{"compound": "an O vacancy in amorphous In-Ga-Zn oxide (In:Ga:Zn = 1:1:4)", "system": "156-atom sample no. 4", "method": "HSE", "remark": "a learned potential made the glass; not checked against measurements; corrected for the glass's own relaxation", "long-range migration barrier from the lowest-energy site, charge state +2 [eV]": 1.46}
{"compound": "interstitial hydrogen in amorphous indium silicon oxide (In:Si = 5:1)", "system": "155-atom sample no. 3", "method": "HISS", "remark": "a learned potential made the glass; the activation energy is too high, to judge by measurements on In-Ga-Zn oxides", "long-range migration barrier from the lowest-energy site, charge state +1 [eV]": 1.54}
{"compound": "V_O in a-In-Ga-Zn-O (In:Ga:Zn = 4:1:1)", "system": "174-atom sample no. 5", "method": "HSE06 (relaxed in HSE06)", "remark": "a learned potential made the glass; not checked against measurements; a lower path may be missing", "long-range migration barrier from the lowest-energy site, charge state +2 [eV]": 1.46}
{"compound": "amorphous SnO2 containing an H_i defect", "system": "156-atom sample no. 2", "method": "HSE06 (relaxed in HSE06)", "remark": "a learned potential made the glass; the activation energy is too high, to judge by measurements on In-Ga-Zn oxides", "long-range migration barrier from the lowest-energy site, charge state +1 [eV]": 1.62}
{"compound": "H_i defect in amorphous In-Ga-Zn oxide, cation ratio In:Ga:Zn = 3:1:2", "system": "168-atom sample no. 7", "method": "r²SCAN", "remark": "a learned potential made the glass; the activation energy is too high, to judge by measurements", "long-range migration barrier from the lowest-energy site, charge state +1 [eV]": 1.28}
{"compound": "H_i defect in amorphous In-W-Zn oxide, cation ratio In:W:Zn = 3:1:2", "system": "155-atom sample no. 4", "method": "DD-PBE0", "remark": "a learned potential made the glass; the activation energy is too high, to judge by measurements on In-Ga-Zn oxides", "long-range migration barrier from the lowest-energy site, charge state +1 [eV]": 1.57}
{"compound": "interstitial hydrogen in amorphous indium germanium oxide (In:Ge = 5:1)", "system": "155-atom sample no. 5", "method": "HSE06 (relaxed in HSE06)", "remark": "a learned potential made the glass; the activation energy is too high, to judge by measurements on In-Ga-Zn oxides", "long-range migration barrier from the lowest-energy site, charge state +1 [eV]": 1.13}
{"compound": "interstitial hydrogen in amorphous indium magnesium oxide (In:Mg = 5:1)", "system": "mean over samples", "method": "HISS", "remark": "a learned potential made the glass; the activation energy is too high, to judge by measurements on In-Ga-Zn oxides", "long-range migration barrier from the lowest-energy site, charge state +1 [eV]": 1.39}
{"compound": "H_i defect in amorphous In-Sn-Zn oxide, cation ratio In:Sn:Zn = 1:1:1", "system": "150-atom sample no. 5", "method": "HISS", "remark": "a learned potential made the glass; the activation energy is too high, to judge by measurements on In-Ga-Zn oxides", "long-range migration barrier from the lowest-energy site, charge state +1 [eV]": 1.67}
{"compound": "interstitial H in amorphous Ga2O3", "system": "180-atom sample no. 3", "method": "HSE06 (relaxed in HSE06)", "remark": "a learned potential made the glass; the activation energy is too high, to judge by measurements", "long-range migration barrier from the lowest-energy site, charge state +1 [eV]": 1.05}
{"compound": "interstitial H in amorphous In2O3 (in cells of 150 atoms)", "system": "150-atom sample no. 4", "method": "HISS", "remark": "a learned potential made the glass; the activation energy is too high, to judge by measurements on In-Ga-Zn oxides", "long-range migration barrier from the lowest-energy site, charge state +1 [eV]": 1.46}